Simulation summary

product complex of the gas-phase ligand exchange Co(acac)2 + BCl3 → Co(acac)Cl + BCl2OC(CH3)(CHC(CH3)(O)), quartet; acac: acetylacetonate by ωB97X-D3(BJ) -> B–O distance (bond formed in the reaction) 1.47 Å, MBO of the B–O bond that forms in the reaction 1.96
second transition state in the aqueous cleavage of the B-O bond of BF2-OSi(OH)3 (a cluster model of borosilicate glass) by water (helped by NH3), 3 further explicit waters, etchant at 1 mol/L, associative path; at this point: H transfer by B3LYP-D4/C-PCM -> boron–oxygen separation along the bond to the leaving group 1.483 Å, imag. freq. (abs. value) 446 1/cm
second transition state in the aqueous cleavage of the B-O bond of B(OH)F-OSi(OH)3 (a cluster model of borosilicate glass) by HF with H3PO4, 3 further explicit waters, etchant at 1 mol/L, its parts already together, associative path; at this point: 2 H transfers by B3LYP-D4/C-PCM -> boron–oxygen separation along the bond to the leaving group 1.478 Å, imag. freq. (abs. value) 356 1/cm
the second intermediate in the aqueous cleavage of the B-O bond of B(OH)2-OSi(OH)3 (a cluster model of borosilicate glass) by HF, 1 further explicit water, etchant at 1 mol/L, associative path; at this point: adduct by B3LYP-D4/C-PCM -> boron–oxygen separation along the bond to the leaving group 1.437 Å, new B–F bond length 1.413 Å, ∠(new bond, bond to LG) 111 deg